Formula; Theory; Result
the Σ9 (221)[1-10] symmetric tilt grain boundary in fcc Au; r²SCAN; largest interstitial site radius, taken to the nearest atomic centre rather than the atom's surface 2.25 Å
Σ75 (7-51)[11-2] symmetric tilt grain boundary in CsCl-type IrAl; r²SCAN; largest interstitial site radius, taken to the nearest atomic centre rather than the atom's surface 2.18 Å
(201) twin interface in NiSi (MnP type); r²SCAN; largest interstitial site radius, taken to the nearest atomic centre rather than the atom's surface 2.16 Å
asymmetric 41.0° grain boundary (1 -11 7)/(3 -3 1) (Σ57) in L12 Al3Sc; r²SCAN; largest-hole radius (distance to nearest atomic nucleus) 2.38 Å